DFT results

compound; symmetry; system; functional; remark; result
Co2Te2ClBr; Pmm2, No. 25; -; DFT-LDA; doubtful; density of states within about 0.2 eV of the Fermi level 0.595 states/eV per atom
CoMnSe2; P-4m2, No. 115; nanosheet, 4 layers; r2SCAN+rVV10; doubtful: the run may have ended in a false, metastable or unconverged electronic or spin state; "density of states within about 0.2 eV of the Fermi level 0.774 states/eV per atom; spin polarisation near the Fermi level 1.29 %; largest spin moment on one atom 3.702 μB"
(001) AlAg6 surface; C2/m, No. 12; 6.3 Å film; vdW-DF2; -; density of states within about 0.2 eV of the Fermi level 0.279 states/eV per atom
(100) SnFe2U2 surface; P4/mbm, No. 127; 7.2 Å film; SOGGA; -; "density of states within about 0.2 eV of the Fermi level 1.763 states/eV per atom; spin polarisation near the Fermi level 21.60 %; largest spin moment on one atom 1.468 μB"
ZrYP2; R-3m, No. 166; -; SOGGA; -; "density of states within about 0.2 eV of the Fermi level 0.389 states/eV per atom; mean Fermi velocity 6.259 10⁵ m/s"
(0001) W4Ti3 surface; R-3m, No. 166; 12.7 Å film; BEEF-vdW; -; density of states within about 0.2 eV of the Fermi level 0.992 states/eV per atom
(11-20) SnInSb surface; R3m, No. 160; 6.3 Å film; r2SCAN+SOC; -; density of states within about 0.2 eV of the Fermi level 0.162 states/eV per atom
Au2Al; Fm-3m; (110) surface, 8.5 Å film; r²SCAN; -; density of states within about 0.2 eV of the Fermi level 0.330 states/eV per atom